Computed values

monoclinic Ga₂Ca₃N₄ (C2/c), Ga interstitial (Gaᵢ), at the allowed chemical potentials that minimize its formation energy by r2SCAN with HSE06 band edges => defect formation enthalpy with the Fermi energy at midgap 4.30 eV
triclinic niobia (P1), hole self-trapping by DFT-r2SCAN => energy gain upon self-trapping 0.73 eV, level energy relative to the VBM (E − E_VBM) 1.89 eV, lattice distortion energy 1.16 eV, barrier height for site-to-site hopping 0.21 eV
quartz (silicon dioxide) (P3₂21), C-Na pair (C_O–Naᵢ) by DFT-r2SCAN (remark: C_O–Na_i(+2) may not be converged; C_O–Na_i(+1) is lower with its parts further apart) => double donor level (2+/+) above Ev 0.50 eV
hexagonal InPtSc (P-62m) by DFT-r2SCAN => volume per atom 19 Å³/atom
Ag2SnSeS2 (Cmc21), F on Se's site by r2SCAN+rVV10 with HSE06 band edges => donor level (+/0) above Ev 0.57 eV, donor level (+/0) below Ec 0.48 eV, acceptor level (0/-) above Ev 0.60 eV, acceptor level (0/-) below Ec 0.44 eV
orthorhombic SbTeO₃Cl (Pnma) by r2SCAN+rVV10 => shortest Te–O distance 1.90 Å, shortest Sb–O distance 2.01 Å, shortest Sb–Cl distance 3.00 Å
trigonal PbGd₂At₂ (P-3m1) by r2SCAN+rVV10 => shortest Gd–Pb distance 3.09 Å, shortest Gd–At distance 3.29 Å
orthorhombic LaTlGeSe₄ (Pbca), La on the Ge site (La_Ge), at the allowed chemical potentials that minimize its formation energy by r2SCAN+rVV10 with HSE06 band edges => formation energy E_f of the defect with charge +1 for a Fermi level at the top of the valence band 2.17 eV, formation energy E_f of the defect with charge 0 for a Fermi level at the top of the valence band 2.58 eV, formation energy E_f of the defect with charge -1 for a Fermi level at the top of the valence band 3.27 eV
rhombohedral TmNaS₂(10-14) surface (R-3m), S-terminated, with NaTm beneath, from the bulk band edges by DFT-HSE06 (remark: 4f levels left out) => conduction band minimum below the vacuum level 2.6 eV
orthorhombic phosphorus heptabromide(011) surface (Pnma), terminated by half a plane of Br, with Br, Br, PBr, Br, Br, PBr, Br, Br, 2 Br and Br beneath, from the bulk band edges by DFT-HSE06 => conduction band minimum below the vacuum level 4.4 eV
monoclinic MgBa₂B₂S₆(001) surface (C2/m), Ba-terminated, with 2 S beneath by DFT-r2SCAN => outward shift δz of outer Ba atoms with respect to mid-slab -0.20 Å
4H-silicon carbide (P6₃mc), P-O pair (P_Si–Oᵢ) by DFT-r2SCAN => metastable donor level (+/0) above Ev 2.47 eV, metastable acceptor level (0/-) above Ev 1.15 eV
hexagonal Ta₆Sr₃Si₄O₂₆ (P-62m), O vacancy defect (Vac_O), Wyckoff position 3f (0.78, 0, 0), growth conditions most favorable for the defect by r2SCAN with HSE06 band edges (remark: further charges may be stable) => formation energy E_f of the defect with charge +2 for a Fermi level at the top of the valence band -6.73 eV
monoclinic ZrCu₂Sr₂Se₅(10-1) surface (C2/m), Cu-terminated, with Se beneath, from the bulk band edges by DFT-r2SCAN => valence band maximum below the vacuum level 4.8 eV
monoclinic silver indium tungstate (P2/c), Sr-on-Ag substitution (Sr_Ag) by r2SCAN with HSE06 band edges (remark: further charges may be stable) => ZPL for capture of a valence-band hole (initial charge state 0) 2.80 eV, Franck–Condon shift for hole capture at charge 0 0.70 eV, average phonon energy ⟨ħω⟩ for hole trapping at a defect of charge 0 72 meV, lower limit of the Huang-Rhys parameter for hole capture at q = 0 9.7, classical hole capture barrier from the configuration coordinate diagram (initial charge 0) 1.58 eV, Eem (radiative h⁺ capture, initial charge 0) 2.10 eV
hexagonal BaGeSi₃O₉(11-20) surface (P-6c2), terminated by half a plane of Si₂O₆, with Si beneath by DFT-r2SCAN => surface formation energy 1.7 J m-2
trigonal PbAs₂O₆ (P-31m), O interstitial (Oᵢ) by r2SCAN with HSE06 band edges => donor level (+/0) above Ev 0.44 eV, donor level (+/0) below Ec 3.42 eV, acceptor level (0/-) above Ev 2.22 eV, acceptor level (0/-) below Ec 1.64 eV, double acceptor level (-/2-) above Ev 2.30 eV, double acceptor level (-/2-) below Ec 1.56 eV
wurtzite-stannite CCdTS, hole self-trapping by DFT-r2SCAN (remark: no self-trapped carrier was found) => energy gain upon self-trapping 0.00 eV
monoclinic magnesium sesquicarbide (C2/m), C vacancy defect (Vac_C), Wyckoff site 2a, x = 0, y = 0, z = 0 by DFT-HSE06 (remark: further charges may be stable) => double acceptor level (-/2-) above Ev 1.89 eV, double acceptor level (-/2-) below Ec 0.41 eV
Eu3Al2As4 (C2/c), (001) surface, ending in half a plane of Eu over Al by r2SCAN+rVV10 => average surface energy of the two slab faces 0.81 J m-2, azimuthally averaged mean surface stress (tensile > 0) 0.4 N/m
trigonal ordered Mg₀.₅Zn₀.₅O (P3m1) by r2SCAN with HSE06 band edges => p-type doping limit above the VBM 0.22 eV, n-type doping limit (E_CBM − EF) -1.26 eV
rhombohedral YInB₂O₆(10-14) surface (R-3), O-terminated, with O and YInB₂O₂ beneath by DFT-r2SCAN => surface formation energy 0.9 J m-2
Co6Sn4B (P63/mmc), (0001) surface, ending in 2 Sn over 3 Co by DFT-r2SCAN => work function Φ 4.6 eV
rutile tantalum dioxide(100) surface (P4₂/mnm), O-terminated, with Ta beneath by DFT-r2SCAN => direction-averaged surface stress (tensile positive) -2.0 N/m